DFT results

With RPBE + dilute-defect thermodynamics, we obtain for HfSi (hafnium monosilicide) [Pnma] (Hf-rich by 0.2 at.%) (remark: the same calculation in r2SCAN missed its lab check on diffusion in compounds) a c-axis effective activation energy for diffusion mediated by Si vacancies at 300 °C, E_f + E_m of 3.30 eV, an effective activation energy for diffusion along c via the Hf antisite-vacancy pair at 300 °C (formation + migration) of 2.99 eV and an E_a,eff for Si_i-mediated diffusion along [001] at 300 °C (formation + migration) of 7.93 eV.
Calculations on TiSi (titanium monosilicide) [Pnma] (Ti-rich by 0.2 at.%) with RPBE + dilute-defect thermodynamics (remark: the same calculation in r2SCAN missed its lab check on diffusion in compounds) yield an E_a,eff(V_Si, ∥b, 300 °C), formation + migration of 1.25 eV, an E_a,eff(V_Ti, ∥b, 300 °C), formation + migration of 6.45 eV, a Q_eff ∥ b (300 °C, Ti antisite-vacancy pair, formation + migration) of 1.28 eV, an effective activation energy for divacancy-mediated diffusion along the b axis at 300 °C (formation + migration) of 4.69 eV and an effective Arrhenius activation energy at 300 °C for interstitial diffusion of Si along [010], defect formation included of 7.00 eV.
Calculations on RhSi (rhodium silicide) [Pnma] (Si-rich by 0.2 at.%) with PBEsol + dilute-defect thermodynamics (remark: the same calculation in r2SCAN missed its lab check on diffusion in compounds) yield an E_a,eff(V_Si, ∥b, 300 °C), formation + migration of 4.64 eV, an effective Arrhenius activation energy at 300 °C for interstitial diffusion of Rh along [010], defect formation included of 5.53 eV and an effective Arrhenius activation energy at 300 °C for interstitial diffusion of Si along [010], defect formation included of 1.96 eV.
With RPBE + dilute-defect thermodynamics, we obtain for W₅Si₃ (pentatungsten trisilicide) [I4/mcm] (Si-rich by 0.2 at.%) (remark: the same calculation in r2SCAN missed its lab check on diffusion in compounds; a lower path may exist) an effective activation energy for Si-vacancy-mediated diffusion in the basal plane at 300 °C (formation + migration) of 6.50 eV, an effective activation energy for diffusion in the basal plane via the Si antisite-vacancy pair at 300 °C (formation + migration) of 4.73 eV, an effective activation energy for diffusion in the basal plane via the W antisite-vacancy pair at 300 °C (formation + migration) of 7.35 eV and an E_a,eff(W_i, basal, 300 °C), formation + migration of 7.03 eV.
With PBEsol + dilute-defect thermodynamics, we obtain for Ti5Si3 [P63/mcm] (0.2 at.% excess Si) (remark: the same calculation in r2SCAN missed its lab check on diffusion in compounds) a c-axis effective activation energy for diffusion mediated by Si vacancies at 300 °C, E_f + E_m of 5.80 eV, a c-axis effective activation energy for diffusion mediated by Ti vacancies at 300 °C, E_f + E_m of 3.56 eV, an effective activation energy for diffusion along c via the Ti antisite-vacancy pair at 300 °C (formation + migration) of 9.32 eV, an effective activation energy for divacancy-mediated diffusion along the c axis at 300 °C (formation + migration) of 6.07 eV, an E_a,eff for Si_i-mediated diffusion along [001] at 300 °C (formation + migration) of 2.50 eV and an E_a,eff for Ti_i-mediated diffusion along [001] at 300 °C (formation + migration) of 3.92 eV.
With RPBE + dilute-defect thermodynamics, we obtain for TaSi₂ (tantalum disilicide) [P6₂22] (Si-rich by 0.2 at.%) (remark: the same calculation in r2SCAN missed its lab check on diffusion in compounds) an effective activation energy for Si-vacancy-mediated diffusion in the basal plane at 300 °C (formation + migration) of 3.13 eV, an effective activation energy for diffusion in the basal plane via the Ta antisite-vacancy pair at 300 °C (formation + migration) of 9.35 eV and an E_a,eff(Si_i, basal, 300 °C), formation + migration of 3.61 eV.
Calculations on HfSi₂ (hafnium disilicide) [Cmcm] (Hf-rich by 0.2 at.%) with r²SCAN + dilute-defect thermodynamics (remark: this method missed its lab check on diffusion in compounds) yield a c-axis effective activation energy for diffusion mediated by Si vacancies at 300 °C, E_f + E_m of 0.36 eV, an effective activation energy for diffusion along c via the Hf antisite-vacancy pair at 300 °C (formation + migration) of 2.90 eV and an E_a,eff for Si_i-mediated diffusion along [001] at 300 °C (formation + migration) of 5.01 eV.
Calculations on ScSi [Cmcm] (0.2 at.% excess Sc) with r²SCAN + dilute-defect thermodynamics (remark: this method missed its lab check on diffusion in compounds; a lower path may exist) yield an E_a,eff(V_Si, ∥b, 300 °C), formation + migration of 4.50 eV, a Q_eff ∥ b (300 °C, Si antisite-vacancy pair, formation + migration) of 11.94 eV, an effective activation energy for divacancy-mediated diffusion along the b axis at 300 °C (formation + migration) of 5.48 eV and an effective Arrhenius activation energy at 300 °C for interstitial diffusion of Si along [010], defect formation included of 6.81 eV.
Calculations on NiSi [Pnma] (0.2 at.% excess Si) with r²SCAN + dilute-defect thermodynamics (remark: this method missed its lab check on diffusion in compounds) yield an E_a,eff(V_Si, ∥b, 300 °C), formation + migration of 3.58 eV, a Q_eff ∥ b (300 °C, Ni antisite-vacancy pair, formation + migration) of 7.54 eV, an effective activation energy for divacancy-mediated diffusion along the b axis at 300 °C (formation + migration) of 3.29 eV, an effective Arrhenius activation energy at 300 °C for interstitial diffusion of Ni along [010], defect formation included of 4.60 eV and an effective Arrhenius activation energy at 300 °C for interstitial diffusion of Si along [010], defect formation included of 2.83 eV.
Calculations on YSi [Cmcm] (0.2 at.% excess Si) with r²SCAN + dilute-defect thermodynamics (remark: this method missed its lab check on diffusion in compounds; a lower path may exist) yield an E_a,eff(V_Si, ∥b, 300 °C), formation + migration of 7.75 eV, an E_a,eff(V_Y, ∥b, 300 °C), formation + migration of 3.33 eV, a Q_eff ∥ b (300 °C, Si antisite-vacancy pair, formation + migration) of 2.09 eV, a Q_eff ∥ b (300 °C, Y antisite-vacancy pair, formation + migration) of 13.49 eV, an effective activation energy for divacancy-mediated diffusion along the b axis at 300 °C (formation + migration) of 5.47 eV and an effective Arrhenius activation energy at 300 °C for interstitial diffusion of Si along [010], defect formation included of 3.03 eV.
Calculations on TiSi2 [Fddd] (0.2 at.% excess Si, with a the shortest axis and c the longest) with r²SCAN + dilute-defect thermodynamics (remark: this method missed its lab check on diffusion in compounds) yield an effective activation energy for Si vacancy-mediated diffusion along the a axis at 300 °C (formation + migration) of 3.94 eV, an effective activation energy for Ti vacancy-mediated diffusion along the a axis at 300 °C (formation + migration) of 4.30 eV, an apparent activation energy of a-axis diffusion by the Si interstitial mechanism at 300 °C, including defect formation and migration of 1.30 eV and an apparent activation energy of a-axis diffusion by the Ti interstitial mechanism at 300 °C, including defect formation and migration of 6.94 eV.